## C$_4$H$_6$Cl$_{10}$Si$_4$ (P$\bar{1}$), at 4 gigapascals
r2SCAN+D3(BJ) results
longest center-to-vertex distance in the H coordination polyhedron: 1.096 Å
ΔV/V: -17.86 %

## monoclinic benzene (C$_6$H$_6$), at 1 gigapascals
HSE06+D3 results
longest center-to-vertex distance in the H coordination polyhedron: 1.083 Å

## C8H7BrO2Ru (P-1), at 6 GPa
r2SCAN+D3(BJ) results
longest center-to-vertex distance in the H coordination polyhedron: 1.087 Å
ΔV/V: -21.96 %

## C$_7$H$_3$ClN$_2$O$_2$ (P$\bar{1}$)
r2SCAN+D3(BJ) results
longest center-to-vertex distance in the H coordination polyhedron: 1.083 Å

## C$_6$H$_4$ClNO$_2$ (P1), at 2 gigapascals
r2SCAN+D3(BJ) results
longest center-to-vertex distance in the H coordination polyhedron: 1.083 Å
ΔV/V: -10.01 %

## C$_9$H$_5$N (P$\bar{1}$), (001) biaxial strain, ε = +1.5%
r2SCAN+D3(BJ) results
longest center-to-vertex distance in the H coordination polyhedron: 1.085 Å
ε$_⊥$ (normal to the (001) plane): -0.928 %

## C$_{10}$H$_{10}$O$_4$S$_2$ (P$\bar{1}$), at 2 gigapascals
HSE06+D3 results
longest center-to-vertex distance in the H coordination polyhedron: 1.092 Å
ΔV/V: -10.15 %

## C$_{14}$H$_{10}$ (P2$_1$), at 3 gigapascals
HSE06+D3 results
longest center-to-vertex distance in the H coordination polyhedron: 1.083 Å
ΔV/V: -15.23 %

## C14H12Br4 (P-1), at 0.5 GPa
HSE06+D3 results
longest center-to-vertex distance in the H coordination polyhedron: 1.086 Å
ΔV/V: -4.460 %

## C$_{26}$H$_{18}$Se$_2$ (P$\bar{1}$)
HSE06+D3 results
longest center-to-vertex distance in the H coordination polyhedron: 1.084 Å

## C$_6$H$_8$O$_2$ (C2/c), at 4 gigapascals
r2SCAN+D3(BJ) results
longest center-to-vertex distance in the H coordination polyhedron: 1.087 Å
ΔV/V: -16.69 %

## C$_5$H$_5$BrClN (Pca2$_1$), at 2 gigapascals
r2SCAN+D3(BJ) results
longest center-to-vertex distance in the H coordination polyhedron: 1.080 Å
ΔV/V: -9.951 %